Computed values

CdYbLi in P6̄m2, no. 187, -4.5% uniaxial strain along [11-20] by SevenNet-l3i5 (machine-learned potential) => volume 26 Å³ per atom
Mg₂Hg₂STe₃ in Pmmm, no. 47 by DFT-PBEsol => volume 25 Å³ per atom
Zn₂Au₂LaMg in C2/m, no. 12 by r2SCAN+SOC => volume 20 Å³ per atom
thallium(I) oxide in R3̄m, no. 166 by DFT (LDA) (remark: doubtful: the gap is so narrow that the bands may be inverted) => mean electron mass 0.11 electron masses
Ge₂Sn₂STe₃ in P4/mmm, no. 123 by DFT-PBEsol => calculated band gap 0.0 eV
Sn2HfF8 in C2/m by DFT-HSE06 => calculated band gap 5.1 eV
CuCo₃W₂ in R3̄m, no. 166 by DFT-r2SCAN => net moment 1.1 μB per atom
Pt3AuBi8 in R-3, on the lattice of Pt3AuSb8 by BEEF-vdW => density of states within about 0.4 eV of the Fermi level 0.337 states/eV per atom
Pt₂SnNbS₈ in C2/m, no. 12 by DFT-HSE06 => calculated band gap 0.0 eV
Zr2PdMn3Al2 in P3m1, -0.8% biaxial strain in the (10-10) plane by DFT-PBEsol => lattice constant c 8.095 Å, density 6.643 g/cm³, mean distance to the nearest neighbour 2.547 Å, shortest distance from Pd to its first shell of neighbours 2.553 Å, longest distance from Pd to its first shell of neighbours 2.875 Å, strain normal to the (10-10) plane 0.764 %
PbNiLuLi in F4̄3m, no. 216 by DFT-PBEsol => elastic constant C44 66.44 GPa, Poisson's ratio (Hill average) 0.232, longitudinal speed of sound in a polycrystal 3.828 km/s, transverse speed of sound in a polycrystal 2.261 km/s, elastic Debye temperature 290.6 K
AlLuB₂O₆ in R3̄, no. 148 by MACE-MPA-0 (machine-learned potential) => volume 10 Å³ per atom
ordered GaAs₀.₅Sb₀.₅ in Aem2, no. 39 by BEEF-vdW (remark: doubtful: it includes the strain energy of another functional's geometry) => energy of formation -0.2 eV per atom
LaCdPO in R-3m, on the lattice of LaZnPO by mBEEF => calculated smallest direct gap 1.916 eV
In₄AgCu₂ in R3̄m, no. 166 by MACE-MPA-0 (machine-learned potential) => volume 22 Å³ per atom
rhombohedral vanadium sesquioxide, +1% biaxial strain in the (11-20) plane, other dimensions held by DFT-r2SCAN => net moment 0.8 μB per atom